[r2SCAN + T-matrix] gallium(III) arsenide, boron atom occupying an arsenic lattice site, charge -2 (remark: not checked against measurements; the defect's scattering is probably a little low; a charged defect's resonance can depend on the cell's size): lowest resonant phonon-scattering frequency (sharp or broad, from the scattering phase shifts) = 3.6 THz
[PBEsol (partly with r2SCAN force constants) + T-matrix] cubic diamond (carbon), chlorine substitutional, charge +2, 1 unpaired electron (remark: not checked against measurements; leaves out scattering by the defect's spin or reorientation; from a small supercell, whose images affect the defect strongly; the force constants are rough): lowest resonant phonon-scattering frequency (sharp or broad, from the scattering phase shifts) = 5.0 THz
[PBEsol (partly with r2SCAN force constants) + T-matrix] aluminum arsenide, fluorine atom occupying an arsenic lattice site, neutral, F relaxed off the site, like an interstitial beside a vacancy (remark: not checked against measurements): lowest resonant phonon-scattering frequency (sharp or broad, from the scattering phase shifts) = 4.2 THz
[r2SCAN + T-matrix] germanium, chromium at an interstitial site, charge +1, 5 unpaired electrons (remark: not checked against measurements; leaves out scattering by the defect's spin or reorientation): lowest resonant phonon-scattering frequency (sharp or broad, from the scattering phase shifts) = 1.8 THz
[r2SCAN + T-matrix] alpha-Al2O3 in R-3c, W on Al's site, charge +3 (remark: not checked against measurements; the defect's scattering is probably a little low; a charged defect's resonance can depend on the cell's size): lowest resonant phonon-scattering frequency (sharp or broad, from the scattering phase shifts) = 3.4 THz
[PBEsol (partly with r2SCAN force constants) + T-matrix] baddeleyite-type hafnia, arsenic atom occupying an oxygen lattice site, threefold O site, charge +5, As relaxed off the site, like an interstitial beside a vacancy (remark: not checked against measurements; the defect's scattering is probably a little low; a charged defect's resonance can depend on the cell's size; the host's anharmonic force constants fit less well than usual): lowest resonant phonon-scattering frequency (sharp or broad, from the scattering phase shifts) = 1.8 THz
[PBEsol (partly with r2SCAN force constants) + T-matrix] cubic boron arsenide, molybdenum atom occupying a boron lattice site, charge +1, 2 unpaired electrons (remark: not checked against measurements; leaves out scattering by the defect's spin or reorientation; from a small supercell, whose images affect the defect strongly): lowest resonant phonon-scattering frequency (sharp or broad, from the scattering phase shifts) = 2.3 THz
[HSE06 (partly with r2SCAN force constants) + T-matrix] indium(III) arsenide, niobium atom occupying an indium lattice site, charge +1, 1 unpaired electron (remark: not checked against measurements; the defect's scattering is probably a little low; a charged defect's resonance can depend on the cell's size; leaves out scattering by the defect's spin or reorientation; from a small supercell, whose images affect the defect strongly): lowest resonant phonon-scattering frequency (sharp or broad, from the scattering phase shifts) = 2.5 THz
[r2SCAN + T-matrix] 4H-silicon carbide, lanthanum atom occupying a carbon lattice site, 4H polytype, hexagonal (h) C site, charge +3, La relaxed off the site (remark: not checked against measurements; the defect's scattering is probably a little low; a charged defect's resonance can depend on the cell's size): lowest resonant phonon-scattering frequency (sharp or broad, from the scattering phase shifts) = 2.8 THz
[PBEsol (partly with r2SCAN force constants) + T-matrix] ZnInGaO4 in R3m, Mg on Zn's site, ordered model, neutral (remark: not checked against measurements; the real, disordered material conducts heat much less well): lowest resonant phonon-scattering frequency (sharp or broad, from the scattering phase shifts) = 4.6 THz
[PBEsol (partly with r2SCAN force constants) + T-matrix] gallium(III) nitride, sulfur atom occupying a nitrogen lattice site, charge +1 (remark: not checked against measurements; the defect's scattering is probably a little low; a charged defect's resonance can depend on the cell's size): lowest resonant phonon-scattering frequency (sharp or broad, from the scattering phase shifts) = 3.8 THz
[HSE06 (partly with r2SCAN force constants) + T-matrix] boron nitride in F4̄3m, tungsten atom occupying a boron lattice site, charge +1, 2 unpaired electrons (remark: not checked against measurements; the defect's scattering is probably a little low; a charged defect's resonance can depend on the cell's size; leaves out scattering by the defect's spin or reorientation; from a small supercell, whose images affect the defect strongly): lowest resonant phonon-scattering frequency (sharp or broad, from the scattering phase shifts) = 3.5 THz